First-principles data

When the (100) surface of CdSc2Se4 (space group Fd-3m) (ending in half a plane of Cd over 2 Se, from the bulk band edges) is calculated with HSE, the VBM depth below vacuum is 6.11 eV.
We ran HSE on the (100) surface of SrLiN (space group P4$_2$/mmc) (half a plane of Sr$_2$N termination above Li$_2$N, from the bulk band edges) and found that its VBM depth below vacuum is 2.19 eV.
When the (01-1) surface of Ba2MoO5 (space group P1) (ending in O (out of BaO) over O, MoO, Ba (out of BaO) and O, from the bulk band edges) is calculated with r²SCAN, the VBM depth below vacuum is 5.22 eV.
We ran HSE on the (001) surface of Lu2Ti2O7 (space group C2/m) (ending in half a plane of O over Ti, from the bulk band edges) and found that its VBM depth below vacuum is 8.47 eV.
We ran HSE on the (0001) surface of BaZn2V2O8 (space group P-3) (ending in O over Zn, from the bulk band edges) and found that its VBM depth below vacuum is 9.72 eV.
When the (001) surface of α-C2SH (Ca$_2$SiO$_5$H$_2$) (Ca termination above O, from the bulk band edges) is calculated with HSE, the VBM depth below vacuum is 6.85 eV.
We ran HSE on the (010) surface of Y2MnS4 (space group Cmc21) (ending in S over S and Y, from the bulk band edges) and found that its VBM depth below vacuum is 6.58 eV.
When the (100) surface of Ba$_3$Sb$_2$O (space group Pbam) (Ba termination above Sb, from the bulk band edges) is calculated with HSE, the VBM depth below vacuum is 2.64 eV.
When the (211) surface of Ru$_4$ThP$_{12}$ (space group Im-3) (Ru (out of ThRu$_2$) termination above P, from the bulk band edges) is calculated with HSE, the VBM depth below vacuum is 4.09 eV.
We ran r2SCAN+rVV10 on the (0001) surface of W2MoSe6 (space group P3m1) (ending in Se over W, Se, Se, W, Se and Se, from the bulk band edges) and found that its VBM depth below vacuum is 5.09 eV.
We ran r²SCAN on the (110) surface of aluminum nitride (AlN) (space group P4$_2$/mnm) (half a plane of Al$_2$N$_2$ termination above AlN, from the bulk band edges) and found that its VBM depth below vacuum is 6.14 eV. As measured, AlN (P63mc) has an ionisation energy of 9.5 eV (air-exposed epitaxial film, unchanged after sputter and anneal, synchrotron ARUPS).
When the (10-10) surface of Ge$_3$PO$_4$F$_3$ (space group R3) (Ge (out of Ge$_2$O) termination above F (out of GeF), O, half a plane of F and PO, from the bulk band edges) is calculated with r²SCAN, the VBM depth below vacuum is 7.51 eV.
When the (110) surface of Ni$_3$Ba$_2$O$_8$ (space group C2/m) (O termination above O and Ba, from the bulk band edges) is calculated with r2SCAN+U, the VBM depth below vacuum is 4.13 eV.
When the (001) surface of ScAsSe (space group Pnma) (Sc termination above Se, from the bulk band edges) is calculated with HSE, the VBM depth below vacuum is 5.23 eV.
When the (100) surface of C$_8$H$_{14}$N$_2$O$_9$Sr (space group C2/c) (half a plane of SrO termination above H, from the bulk band edges) is calculated with r2SCAN+rVV10, the VBM depth below vacuum is 5.21 eV.
When the (01-15) surface of 3R-copper gallium oxide (half a plane of Cu termination above O, from the bulk band edges) is calculated with r²SCAN, the VBM depth below vacuum is 4.73 eV.
We ran HSE on the (100) surface of Mn$_2$Sr$_2$O$_5$ (space group Pbam) (half a plane of O termination above O and SrO, from the bulk band edges) and found that its VBM depth below vacuum is 6.33 eV.
When the (11-1) surface of Cu$_2$B$_2$SeS$_3$ (space group C2) (Se termination above CuB, from the bulk band edges) is calculated with r²SCAN, the VBM depth below vacuum is 5.15 eV.
We ran HSE on the (110) surface of VWO4 (space group I41md) (ending in 2 O over VW, from the bulk band edges) and found that its VBM depth below vacuum is 5.65 eV.
When the (0001) surface of Ta$_2$Ba$_3$O$_8$ (space group R-3m) (Ba termination above 3 O, from the bulk band edges) is calculated with HSE, the VBM depth below vacuum is 5.45 eV.
When the (10-14) surface of AgRuF6 (space group R-3) (ending in F over F, from the bulk band edges) is calculated with HSE, the VBM depth below vacuum is 8.71 eV.
When the (101) surface of Ni$_4$Ti$_3$Sb$_4$ (space group I-42m) (half a plane of Sb termination above Ni, from the bulk band edges) is calculated with HSE, the VBM depth below vacuum is 4.76 eV.
We ran r²SCAN on the (100) surface of HfY$_2$O$_5$ (space group Cmcm) (HfY2O5 termination above HfY2O5, from the bulk band edges) and found that its VBM depth below vacuum is 5.61 eV.
We ran r2SCAN+rVV10 on the (110) surface of C6H5Br3Se (space group C2/c) (ending in H over H2Br2, from the bulk band edges) and found that its VBM depth below vacuum is 6.62 eV.